Calculated properties

Calculations on CoNiGe4 (R-3m) with PET-OMat-S (machine-learned potential) yield an atomic volume of 15 Å³ per atom.

Calculations on InGaS2 (P6_3mc, hexagonal) (with the lattice vectors of InGaSe2) with PBE+D3(BJ) (remark: without LO-TO splitting) yield a highest phonon wavenumber at q = 0 (without LO–TO splitting) of 290 cm^-1.

With DFT-PBE, we obtain for Pt2Si3 (P6_3/mmc, hexagonal) (+1.6% (0001) biaxial strain) an atomic volume of 17 Å³ per atom.

Calculations on W3Ag (R-3m, rhombohedral) with MACE-MPA-0 (machine-learned potential) yield a ΔH_f of 0.5 eV per atom.